Simulation summary

formula & symmetry & case & method & remark & result \\
\hline
monoclinic HfO$_2$ & P2$_1$/c & N-Si pair (N$_{O}$–Si$_{Hf}$), charge 0, spin 1/2, on the O site with 4 Hf at a mean 2.20 Å, about C1 symmetry, nucleus: O with 1 Si at 1.65 Å and 2 Hf at 2.07 to 2.16 Å, 2.65 Å from the atom with the most spin & HSE06 & this charge is never the stable one & isotropic ¹⁷O hyperfine coupling a -5.85 MHz; axial ¹⁷O hyperfine coupling b (A∥ = a + 2b) -3.29 MHz; quadrupole coupling eQVzz/h of ¹⁷O -2.61 MHz; field-gradient asymmetry η 0.47; net spin on the atom (in its Voronoi cell) 0.018 electrons; net s spin on the atom (in its PAW sphere) 0.001 electrons \\
α-quartz SiO$_2$ & P3$_2$21 & Zn atom occupying a Si lattice site, charge -1, spin 1/2, about C2 symmetry, nucleus: O with 1 Si at 1.59 Å and 1 Zn at 1.86 Å, with the most spin, mean of 4 alike & HSE06 & - & isotropic ¹⁷O hyperfine coupling a -14.0 MHz; axial ¹⁷O hyperfine coupling b (A∥ = a + 2b) -32.0 MHz; net spin on the atom (in its Voronoi cell) 0.197 electrons; net s spin on the atom (in its PAW sphere) 0.003 electrons; net p spin on the atom (in its PAW sphere) 0.167 electrons \\
hafnon (HfSiO$_4$) & - & Al atom occupying a Si lattice site, charge +1, spin 1, about C2 symmetry, nucleus: O with 1 Si at 1.63 Å and 2 Hf at 2.13 to 2.27 Å, 2.79 Å from the atom with the most spin, mean of 2 alike & DD-PBE0 on HSE06 geometries & a lower, rearranged state exists & isotropic ¹⁷O hyperfine coupling a -1.34 MHz; axial ¹⁷O hyperfine coupling b (A∥ = a + 2b) -2.04 MHz; quadrupole coupling eQVzz/h of ¹⁷O -2.55 MHz; net spin on the atom (in its Voronoi cell) 0.020 electrons \\
alpha-Al2O3 & R-3c & Mg on Al's site, charge 0, spin 1/2, about C1 symmetry, nucleus: O with 3 Al at 1.84 to 1.91 Å and 1 Mg at 2.10 Å, 2.68 Å from the atom with the most spin & r²SCAN on HSE06 geometries & in a test radical the isotropic part was over 25% off the all-electron value & isotropic ¹⁷O hyperfine coupling a -3.96 MHz; axial ¹⁷O hyperfine coupling b (A∥ = a + 2b) -5.82 MHz \\
Ga1 In1 O4 Zn1 & P2/m & Hf-O pair (Hf$_{In}$–O$_{i}$), Ga and Zn ordered in rows, charge +2, spin 1/2, on the In site with 6 O at a mean 2.19 Å, about Cs symmetry, nucleus: O with 1 Zn at 2.00 Å and 3 In at 2.14 to 2.18 Å, 3.95 Å from the atom with the most spin, mean of 2 alike & r²SCAN on HSE06 geometries & in a test radical the isotropic part was over 25% off the all-electron value & isotropic ¹⁷O hyperfine coupling a -3.97 MHz; axial ¹⁷O hyperfine coupling b (A∥ = a + 2b) -4.57 MHz \\